trigonal Y$_2$CBr$_2$ (#164) by strained cells' stresses (r2SCAN+rVV10) => longitudinal elastic stiffness given to AMSET 73 GPa
tetragonal BaAgTeBr (#129), temperature: 300, bands: hse06, carriers: electrons, doping: 19 by strained cells' stresses (r2SCAN+rVV10) => longitudinal elastic stiffness given to AMSET 56 GPa
hexagonal ordered Mg$_{0.5}$Hg$_{0.5}$O (#194), temperature: 300, bands: hse06, carriers: holes, doping: 19 by strained cells' stresses (r2SCAN) => longitudinal elastic stiffness given to AMSET 147 GPa
rhombohedral TlScSe$_2$ (#166), temperature: 600, carriers: electrons, doping: 19 by strained cells' stresses (r2SCAN+rVV10) => longitudinal elastic stiffness given to AMSET 91 GPa
orthorhombic ordered GeSb$_{0.5}$P$_{1.5}$ (#62), temperature: 300, carriers: holes, doping: 19 by r2SCAN => longitudinal elastic stiffness given to AMSET 43 GPa
gamma-magnesium orthogermanate, temperature: 300, bands: hse06, carriers: electrons, doping: 19 by strained cells' stresses (r2SCAN) => longitudinal elastic stiffness given to AMSET 323 GPa
tetragonal strontium disulfide (#140), temperature: 300, carriers: holes, doping: 19 by strained cells' stresses (r2SCAN+rVV10) => longitudinal elastic stiffness given to AMSET 100 GPa
wurtzite BeO (P63mc), temperature: 300, bands: hse06, carriers: holes, doping: 19 by strained cells' stresses (r2SCAN) => longitudinal elastic stiffness given to AMSET 448 GPa
rhombohedral LiScTe$_2$ (#166), temperature: 600, bands: hse06, carriers: electrons, doping: 19 by strained cells' stresses (r2SCAN+rVV10) => longitudinal elastic stiffness given to AMSET 74 GPa
orthorhombic Rb$_2$PtS$_2$ (#71), temperature: 300, bands: hse06, carriers: holes, doping: 19 by strained cells' stresses (r2SCAN) => longitudinal elastic stiffness given to AMSET 65 GPa
γ-palladium(II) chloride, temperature: 300, bands: hse06, carriers: holes, doping: 19 by strained cells' stresses (r2SCAN+rVV10) => longitudinal elastic stiffness given to AMSET 46 GPa
trigonal CaCd$_2$Sb$_2$ (#164) by strained cells' stresses (r2SCAN+rVV10) => longitudinal elastic stiffness given to AMSET 78 GPa
orthorhombic bismuth selenide, temperature: 300, bands: hse06, carriers: electrons, doping: 19 by strained cells' stresses (r2SCAN+D4) => longitudinal elastic stiffness given to AMSET 44 GPa
orthorhombic ordered Ba$_{0.5}$Sr$_{0.5}$O (#59), temperature: 300, carriers: holes, doping: 19 by r2SCAN => longitudinal elastic stiffness given to AMSET 144 GPa
orthorhombic Ba$_2$Mg$_2$SnN$_4$ (#72), temperature: 300, bands: hse06, carriers: electrons, doping: 19 by strained cells' stresses (r2SCAN) => longitudinal elastic stiffness given to AMSET 121 GPa
KAgCl2 (P4/mmm), temperature: 300, carriers: holes, doping: 19 by strained cells' stresses (r2SCAN+rVV10) => longitudinal elastic stiffness given to AMSET 44 GPa
rhombohedral AgScSe$_2$ (#166), temperature: 600, bands: hse06, carriers: electrons, doping: 19 by strained cells' stresses (r2SCAN+rVV10) => longitudinal elastic stiffness given to AMSET 99 GPa
monoclinic InTiTaO$_6$ (#14) by strained cells' stresses (r2SCAN) => longitudinal elastic stiffness given to AMSET 302 GPa
TlScS2 (R-3m), temperature: 600, bands: hse06, carriers: electrons, doping: 19 by strained cells' stresses (r2SCAN+rVV10) => longitudinal elastic stiffness given to AMSET 105 GPa
Mg2Zn3SeS4 (I-4m2) by strained cells' stresses (r2SCAN) => longitudinal elastic stiffness given to AMSET 103 GPa
orthorhombic Bi$_2$Al$_4$O$_9$ (#55), temperature: 300, bands: hse06, carriers: holes, doping: 19 by strained cells' stresses (r2SCAN) => longitudinal elastic stiffness given to AMSET 229 GPa
tetragonal ordered ZnTe$_{0.2}$Se$_{0.8}$ (#119), temperature: 300, bands: hse06, carriers: holes, doping: 19 by strained cells' stresses (r2SCAN) => longitudinal elastic stiffness given to AMSET 100 GPa
rhombohedral LiCu$_3$O$_2$ (#166), temperature: 300, bands: hse06, carriers: holes, doping: 19 by strained cells' stresses (r2SCAN) => longitudinal elastic stiffness given to AMSET 109 GPa
pre-perovskite lead titanate (#87), temperature: 300, bands: hse06, carriers: holes, doping: 19 by strained cells' stresses (r2SCAN+rVV10) => longitudinal elastic stiffness given to AMSET 135 GPa
orthorhombic ZnBe$_2$S$_3$ (#36) by strained cells' stresses (r2SCAN) => longitudinal elastic stiffness given to AMSET 164 GPa
tetragonal CuAlI$_4$ (#82), temperature: 300, bands: hse06, carriers: holes, doping: 19 by strained cells' stresses (r2SCAN+rVV10) => longitudinal elastic stiffness given to AMSET 27 GPa
orthorhombic LiZn$_4$GaO$_6$ (#21), temperature: 300, bands: hse06, carriers: electrons, doping: 19 by strained cells' stresses (r2SCAN) => longitudinal elastic stiffness given to AMSET 191 GPa
BaPb3Ti4O12 (I4mm), temperature: 300, bands: hse06, carriers: holes, doping: 19 by strained cells' stresses (r2SCAN) => longitudinal elastic stiffness given to AMSET 135 GPa
pyrite-type MgSe2 (Pa-3), temperature: 300, carriers: holes, doping: 19 by strained cells' stresses (r2SCAN+rVV10) => longitudinal elastic stiffness given to AMSET 104 GPa
copper(I) bromide-IV, temperature: 300, bands: hse06, carriers: holes, doping: 19 by strained cells' stresses (r2SCAN+rVV10) => longitudinal elastic stiffness given to AMSET 39 GPa
K3Au3P2 (R-3m), temperature: 300, carriers: electrons, doping: 19 by r2SCAN => longitudinal elastic stiffness given to AMSET 38 GPa
Bi2MgI2 (R-3m), temperature: 300, bands: hse06, carriers: holes, doping: 19 by strained cells' stresses (r2SCAN+rVV10) => longitudinal elastic stiffness given to AMSET 30 GPa